{"formula": "H interstitial near the amorphous Y2O3/amorphous SiO2 interface", "case": "3.8 Å from interface 1 in a-Y2O3, bonded to 1 O for q = +2 and to 3 Y for q = -1", "xc": "DFT-HSE06", "remark": "one site in one model; shallow levels aren't counted; includes a wider rearrangement of the stack; a charge may be bound only by the small cell; its depth differs with its charge", "stable charge state q at E_F = E_V (amorphous Y2O3) [e]": 2, "stable charge state with the Fermi level at the conduction band minimum of a-Y2O3 [e]": -1}